DFT results

Compound, Case, Theory, Remark, Defect level (+2/+1) above the valence band edge of monolayer MoS₂ [eV], Defect level (+2/0) above the valence band edge of monolayer MoS₂ [eV]
O vacancy near the interface of amorphous Al₂O₃ on monolayer MoS₂, "6.2 Å into the amorphous Al2O3 from interface 1, at a site bonded to 3 Al", r2SCAN+rVV10, one site in one model; one charge is only metastable; a nearby site is lower; a lower state of another sort isn't counted; includes a wider rearrangement of the stack; not converged with the cell's size; a lower structure may be missing; the same calculation in HSE06 missed its lab check, 3.09, 2.67